Relaxed structures from a DFT study of these cases:
- perovskite BaTiO3 with 1 Sr for Ba and 1 Hf for Ti in 8 formula units; one quasi-random cell, stress-free
- perovskite SrHfO3; stress-free

They can include metastable forms, forms that only their symmetry keeps from distorting, and reference structures, such as a clean host or a free molecule. Many lattices were held, and may come from another functional. Learned potentials proposed many of the starting structures, and made any amorphous part.

A crystal, started in the perovskite structure (Ba7HfSrTi7O24), loosely relaxed in PBEsol with the lattice free:
{"group": "Cm", "cell": {"a": 11.333, "b": 11.312, "c": 8.008, "beta": 90.18}, "sites": [["Ba", "2a", 0.0044, 0, 0.9949], ["Ba", "2a", 0.0048, 0, 0.4987], ["Ba", "2a", 0.4997, 0, 0.4987], ["Ba", "4b", 0.2521, 0.248, 0.9949], ["Ba", "4b", 0.2524, 0.2473, 0.4988], ["Hf", "2a", 0.2488, 0.5, 0.2487], ["O", "2a", 0.2415, 0.5, 0.9928], ["O", "2a", 0.2452, 0.5, 0.5092], ["O", "2a", 0.2476, 0, 0.5075], ["O", "2a", 0.2481, 0, 0.0043], ["O", "4b", 0.1164, 0.3732, 0.251], ["O", "4b", 0.1175, 0.3744, 0.7547], ["O", "4b", 0.1207, 0.1273, 0.251], ["O", "4b", 0.1207, 0.127, 0.7535], ["O", "4b", 0.3697, 0.3764, 0.753], ["O", "4b", 0.3703, 0.1219, 0.2506], ["O", "4b", 0.3711, 0.122, 0.7559], ["O", "4b", 0.3755, 0.3697, 0.2518], ["O", "4b", 0.4969, 0.2474, 0.0045], ["O", "4b", 0.4969, 0.2491, 0.5083], ["Sr", "2a", 0.0031, 0.5, 0.9889], ["Ti", "2a", 0.2589, 0, 0.7433], ["Ti", "2a", 0.2595, 0.5, 0.7495], ["Ti", "2a", 0.2609, 0, 0.2389], ["Ti", "4b", 0.0049, 0.246, 0.2371], ["Ti", "4b", 0.0087, 0.2516, 0.7409]]}

A crystal, started in the perovskite structure (7 Ba, 1 Hf, 24 O, 1 Sr and 7 Ti atoms), loosely relaxed in PBEsol with the lattice free:
40
Lattice="8.0154 0.0026 -0.0123 0.0026 7.9778 -0.0009 -0.0124 -0.0009 8.0246" pbc="T T T"
Ba 3.991 0.024 0.027
Ba 7.964 0.016 0.026
Ba 3.992 3.967 0.028
Ba 7.959 3.971 0.025
O 2.018 0.074 2
O 0.027 1.968 2.031
O 4.066 1.984 2.016
O 2.016 3.927 2.005
O 6.026 3.945 2.012
Hf 1.988 5.993 2.036
O 4.078 5.975 2.007
O 7.953 5.985 2.001
O 6.038 7.961 2.017
Ti 1.884 1.988 2.138
Ti 5.925 2.058 2.113
Ti 6.008 6.08 2.133
O 1.989 2 3.996
O 6.046 1.975 3.987
O 6.042 6.024 3.988
Ba 3.979 0.027 4.079
Sr 7.928 0.026 4.12
Ba 3.985 3.984 4.076
Ba 7.955 3.985 4.061
O 1.994 6.039 4.084
O 6.047 0.044 5.981
O 1.986 0.061 6.005
O 0.019 1.999 5.993
O 4.051 2.015 6.007
O 1.995 4.042 6.011
O 6.025 4.025 6
Ti 1.882 5.933 6.039
O 0.022 6.037 6.003
O 4.058 6.017 6.011
Ti 1.897 1.933 6.114
Ti 5.932 1.95 6.097
Ti 5.916 5.95 6.116
O 1.991 2.015 7.971
O 6.019 1.994 7.975
O 2.004 6.017 7.967
O 6.013 6.002 7.969

A crystal, started in the perovskite structure (Ba7HfSrTi7O24), relaxed in PBEsol with the lattice free:
{"group": "Cm", "cell": {"a": 11.344, "b": 11.312, "c": 8.001, "beta": 90.18}, "sites": [["Ba", "2a", 0.0035, 0.5, 0.4979], ["Ba", "2a", 0.4994, 0.5, 0.0024], ["Ba", "2a", 0.4997, 0.5, 0.4962], ["Ba", "4b", 0.2518, 0.2521, 0.4972], ["Ba", "4b", 0.2522, 0.2521, 0.0016], ["Hf", "2a", 0.2496, 0, 0.7528], ["O", "2a", 0.2422, 0.5, 0.0083], ["O", "2a", 0.2451, 0.5, 0.5075], ["O", "2a", 0.2458, 0, 0.0123], ["O", "2a", 0.2461, 0, 0.4955], ["O", "4b", 0.1178, 0.1288, 0.7562], ["O", "4b", 0.1185, 0.3757, 0.2524], ["O", "4b", 0.1186, 0.1289, 0.254], ["O", "4b", 0.1188, 0.3754, 0.7582], ["O", "4b", 0.3681, 0.3769, 0.2539], ["O", "4b", 0.3683, 0.3776, 0.7556], ["O", "4b", 0.371, 0.123, 0.2529], ["O", "4b", 0.3767, 0.1286, 0.7589], ["O", "4b", 0.4966, 0.2477, 0.0092], ["O", "4b", 0.4966, 0.2488, 0.5084], ["Sr", "2a", 0.0085, 0.5, 0.9985], ["Ti", "2a", 0.2558, 0.5, 0.2433], ["Ti", "2a", 0.2583, 0.5, 0.7443], ["Ti", "2a", 0.2616, 0, 0.2504], ["Ti", "4b", 0.0049, 0.2565, 0.743], ["Ti", "4b", 0.0083, 0.2512, 0.2412]]}

A crystal, started in the perovskite structure (Ba7HfSrTi7O24), relaxed in r2SCAN+rVV10 with the lattice free:
{"group": "Cm", "cell": {"a": 11.378, "b": 11.346, "c": 8.025, "beta": 90.18}, "sites": [["Ba", "2a", 0.0031, 0.5, 0.4984], ["Ba", "2a", 0.4993, 0.5, 0.0024], ["Ba", "2a", 0.4995, 0.5, 0.4967], ["Ba", "4b", 0.2515, 0.252, 0.4977], ["Ba", "4b", 0.2519, 0.252, 0.0017], ["Hf", "2a", 0.2496, 0, 0.7528], ["O", "2a", 0.2421, 0.5, 0.0088], ["O", "2a", 0.2452, 0.5, 0.5082], ["O", "2a", 0.2467, 0, 0.4955], ["O", "2a", 0.247, 0, 0.0119], ["O", "4b", 0.1182, 0.3755, 0.252], ["O", "4b", 0.1183, 0.1288, 0.7559], ["O", "4b", 0.1185, 0.1292, 0.2536], ["O", "4b", 0.1186, 0.3751, 0.7583], ["O", "4b", 0.3678, 0.3772, 0.2536], ["O", "4b", 0.3681, 0.3779, 0.7555], ["O", "4b", 0.3711, 0.1225, 0.2524], ["O", "4b", 0.377, 0.1282, 0.7586], ["O", "4b", 0.4968, 0.2475, 0.0096], ["O", "4b", 0.4969, 0.2488, 0.509], ["Sr", "2a", 0.0073, 0.5, 0.9991], ["Ti", "2a", 0.2559, 0.5, 0.2429], ["Ti", "2a", 0.2583, 0.5, 0.7443], ["Ti", "2a", 0.2619, 0, 0.2503], ["Ti", "4b", 0.005, 0.2567, 0.743], ["Ti", "4b", 0.0085, 0.2514, 0.2409]]}

A crystal, started in the perovskite structure (Ba7HfSrTi7O24), relaxed in PBEsol with the lattice free:
{"group": "R3m", "cell": {"a": 11.31, "c": 13.908}, "sites": [["Ba", "3a", 0, 0, 0.5015], ["Ba", "9b", 0.0024, 0.5012, 0.4984], ["Ba", "9b", 0.1682, 0.3365, 0.3329], ["Hf", "3a", 0, 0, 0.2516], ["O", "9b", 0.0822, 0.1643, 0.6735], ["O", "9b", 0.0863, 0.1725, 0.1681], ["O", "9b", 0.1654, 0.0827, 0.8412], ["O", "9b", 0.1717, 0.0858, 0.3406], ["O", "18c", 0.0016, 0.2481, 0.0051], ["O", "18c", 0.0043, 0.2531, 0.5062], ["Sr", "3a", 0, 0, 0.9925], ["Ti", "3a", 0, 0, 0.7447], ["Ti", "9b", 0.0095, 0.5047, 0.7438], ["Ti", "9b", 0.167, 0.334, 0.5759]]}

A crystal, started in the perovskite structure (Ba7HfSrTi7O24), relaxed in r2SCAN+rVV10 with the lattice free:
{"group": "R3m", "cell": {"a": 11.344, "c": 13.95}, "sites": [["Ba", "3a", 0, 0, 0.5016], ["Ba", "9b", 0.0023, 0.5011, 0.4987], ["Ba", "9b", 0.1682, 0.3363, 0.3331], ["Hf", "3a", 0, 0, 0.2516], ["O", "9b", 0.0819, 0.1639, 0.6737], ["O", "9b", 0.0859, 0.1719, 0.1675], ["O", "9b", 0.1657, 0.0828, 0.8414], ["O", "9b", 0.1718, 0.0859, 0.34], ["O", "18c", 0.002, 0.2482, 0.0051], ["O", "18c", 0.0047, 0.2534, 0.5063], ["Sr", "3a", 0, 0, 0.9937], ["Ti", "3a", 0, 0, 0.7446], ["Ti", "9b", 0.0097, 0.5049, 0.7437], ["Ti", "9b", 0.1672, 0.3343, 0.5758]]}

A crystal, started in the perovskite structure (Ba7HfSrTi7O24), relaxed in LDA with the lattice free:
{"group": "R3m", "cell": {"a": 11.203, "c": 13.756}, "sites": [["Ba", "3a", 0, 0, 0.5023], ["Ba", "9b", 0.0025, 0.5013, 0.4988], ["Ba", "9b", 0.1683, 0.3366, 0.3336], ["Hf", "3a", 0, 0, 0.2517], ["O", "9b", 0.0826, 0.1651, 0.6727], ["O", "9b", 0.0862, 0.1725, 0.1677], ["O", "9b", 0.1648, 0.0824, 0.8404], ["O", "9b", 0.1718, 0.0859, 0.3405], ["O", "18c", 0.0009, 0.2477, 0.0044], ["O", "18c", 0.0034, 0.2528, 0.5055], ["Sr", "3a", 0, 0, 0.9933], ["Ti", "3a", 0, 0, 0.7466], ["Ti", "9b", 0.0083, 0.5042, 0.7449], ["Ti", "9b", 0.1668, 0.3336, 0.5776]]}
